First-principles data

orthorhombic Pt$_{2}$Ag$_{3}$ (space group Immm) by SevenNet-l3i5 (machine-learned potential) → enthalpy of formation 0.04 eV/atom
CoAl2 (space group P-62m) by PBEsol+DMFT → largest long-lived d-shell local moment in the paramagnetic state 0.100 μ_B, largest instantaneous d-electron local moment 1.337 μ_B, quasiparticle mass enhancement 1.223
orthorhombic CoAsTe (space group Pmn2$_{1}$) by DFT-LDA → mean density of states in a window of roughly ±0.2 eV centred on E$_{F}$ 0.285 states/eV per atom
α-NaFeO2-type SrHfN2 (space group R-3m) by GW (G0W0 from r2SCAN) → computed minimum direct energy gap 1.555 eV